Computed values

compound; space group; functional; remark; direct absorption edge (α = 1 μm⁻¹) [eV]; calculated E_onset − Eg [eV]; direct absorption edge (α = 10 μm⁻¹) [eV]; 589 nm absorption coefficient due to k-conserving transitions [per μm]; maximum theoretical PV efficiency for a 0.5-micrometer-thick absorber (direct absorption only) [%]
Si5O(PO4)6; R-3; r2SCAN shifted to the HSE06 gap; -; 9.07; 1.22; 9.88; 0.00; 0.0
Ga2HfBr4Cl2; No. 12; r2SCAN+rVV10 shifted to the HSE06 gap; -; 3.86; 0.32; 4.04; 0.00; 0.2
potassium thallium indium bromide (K2Tl3InBr6); No. 12; r2SCAN+rVV10 shifted to the HSE06 gap; -; 2.82; 0.01; 3.69; 0.00; 6.7
lithium tantalum oxide (Li5TaO5); No. 15; r2SCAN shifted to the HSE06 gap; -; 5.73; 0.23; 6.69; 0.00; 0.0
cesium lithium gallium oxide (Cs2Li3GaO4); No. 72; r2SCAN shifted to the HSE06 gap; -; 5.57; 0.06; 6.09; 0.00; 0.0
monoclinic germanium oxide; -; r2SCAN shifted to the HSE06 gap; -; 4.18; 0.11; 6.09; 0.00; 0.0
C17H13N; No. 15; r2SCAN+rVV10 shifted to the HSE06 gap; -; 4.15; 0.08; 4.22; 0.00; 0.0
RbSb(PO4)2; No. 147; r2SCAN shifted to the HSE06 gap; -; 5.58; 0.34; 5.92; 0.00; 0.0
HgZn(AsO4)(OH); No. 62; r2SCAN shifted to the HSE06 gap; -; 4.00; 0.69; 4.84; 0.00; 0.2
Ca4CdF10; R-3m; r2SCAN shifted to the HSE06 gap; -; 7.45; 0.51; 8.19; 0.00; 0.0
nickel niobate; No. 60; r2SCAN+U shifted to the HSE06 gap; -; 4.54; 0.39; 4.67; 0.00; 0.0
Na6H5Cl; No. 12; r2SCAN shifted to the HSE06 gap; -; 5.31; 0.18; 5.52; 0.00; 0.0
C12H11IO; No. 2; r2SCAN+rVV10 shifted to the HSE06 gap; -; 4.71; 0.16; 4.98; 0.00; 0.0
CsPaB2O6; No. 31; r2SCAN shifted to the HSE06 gap; -; 5.74; 0.48; 5.89; 0.00; 0.0
beta-magnesium sulphate; -; r2SCAN shifted to the HSE06 gap; -; 9.25; 1.23; 9.98; 0.00; 0.0
Gd(SO4)(OH); P21/c; r2SCAN shifted to the HSE06 gap; -; 7.74; 0.25; 7.90; 0.00; 0.0
C10H12O14Y2; No. 2; r2SCAN+rVV10 shifted to the HSE06 gap; -; 5.69; 0.20; 6.61; 0.00; 0.0
potassium americium fluoride (K2AmF6); No. 71; r2SCAN shifted to the HSE06 gap; -; 5.15; 1.54; 5.94; 0.00; 0.0
Zn2Mo3O8; P63mc; r2SCAN+U shifted to the HSE06 gap; -; 2.92; 0.00; 3.05; 0.00; 5.5
C10H14O2; No. 14; r2SCAN+rVV10 shifted to the HSE06 gap; -; 4.43; 0.03; 4.56; 0.00; 0.0
Tb5As2O10Cl; No. 12; r2SCAN shifted to the HSE06 gap; 4f levels left out; 4.53; 0.16; 4.61; 0.00; 0.0
Cs2NpF8; I4/mmm; r2SCAN shifted to the HSE06 gap; -; 4.88; 1.65; 4.97; 0.00; 0.1
gallium phosphite; No. 176; r2SCAN shifted to the HSE06 gap; -; 7.84; 0.31; 8.11; 0.00; 0.0
DyErO2S; P3m1; r2SCAN shifted to the HSE06 gap; 4f levels left out; 4.79; 0.67; 5.56; 0.00; 0.0
strontium orthophosphate; No. 64; r2SCAN shifted to the HSE06 gap; -; 7.23; 0.78; 8.42; 0.00; 0.0
barium lead chloride (Ba3Pb2Cl10); No. 166; r2SCAN+rVV10 shifted to the HSE06 gap; -; 5.07; 0.13; 5.34; 0.00; 0.0
C10H10O2S2; No. 4; r2SCAN+rVV10 shifted to the HSE06 gap; -; 4.39; 0.16; 4.41; 0.00; 0.0
C17H17ClO4; No. 2; r2SCAN+rVV10 shifted to the HSE06 gap; -; 3.29; 0.00; 3.52; 0.00; 2.2
C8H12N2O3; No. 2; r2SCAN+rVV10 shifted to the HSE06 gap; -; 4.23; 0.12; 4.24; 0.00; 0.0
Ba2CuZnMn2F14; C2/c; r2SCAN+U shifted to the HSE06 gap; -; 3.74; 0.01; 4.25; 0.00; 0.4
potassium praseodymium fluoride (KPrF4); No. 62; r2SCAN shifted to the HSE06 gap; 4f levels left out; 9.49; 0.07; 9.96; 0.00; 0.0
Fe(BF4)3; P63/m; r2SCAN+U+rVV10 shifted to the HSE06 gap; -; 4.37; 0.05; 4.89; 0.00; 0.0